DFT results

TASK on r²SCAN geometries run on F-43m ZnTe containing 5.6×10²⁰ cm⁻³ of Al_Zn defects (3.12% of Zn sites), periodic array of neutral dopants, at the undoped r2SCAN+rVV10 lattice, no spin-orbit coupling (remark: the same calculation in HSE06 missed its lab check; the sampled k-points may miss some valleys) finished: E_F − E_V = 3.077 eV, increase in the optical gap ΔE_g,opt = 0.492 eV, conduction-electron optical mass m_opt = 0.275 m₀, intraband plasma frequency = 1.67 eV
LAK on r²SCAN geometries run on substitutionally Ce-doped MgZnO2 (Pmc21, 6.25% of Mg sites, 1.3×10²¹ cm⁻³), ordered alloy, periodic array of neutral dopants, at the undoped r2SCAN lattice, no spin-orbit coupling (remark: the same calculation in HSE06 missed its lab check) finished: E_F − E_V = 3.934 eV, increase in the optical gap ΔE_g,opt = 1.090 eV, conduction-electron optical mass m_opt = 0.546 m₀, intraband plasma frequency = 1.83 eV
HSE06 on r²SCAN geometries run on crystalline InGaZnO4 (R3m) at a substitutional Ta doping level of 1.4×10²¹/cm³ (Ga-site fraction 11.1%), crystal with Ga and Zn in separate layers, periodic array of neutral dopants, at the undoped r2SCAN lattice, site symmetry m, no spin-orbit coupling (remark: this method missed its lab check; another form is close in energy, and other methods may prefer it) finished: E_F − E_V = 4.772 eV, increase in the optical gap ΔE_g,opt = 1.784 eV, conduction-electron optical mass m_opt = 0.608 m₀, intraband plasma frequency = 2.49 eV